compound; theory; distance between the Sb and N atoms of the reacting bond in the first reactant [Å]; Mayer bond order (MBO) of the reactive Sb–N bond in the first reactant; Hirshfeld charge q_Sb in reactant 1 [e]; d(B–H) of the reacting bond in the second reactant [Å]; Mayer bond order of the reacting B-H bond in the second reactant; Hirshfeld atomic charge q(B) in the second reactant [e]
the gas-phase ligand exchange Sb(N(CH3)2)3 + BH3 → SbH(N(CH3)2)2 + BH2N(CH3)2; ωB97X-D3(BJ); 2.01; 0.89; 0.45; 1.20; 0.98; 0.18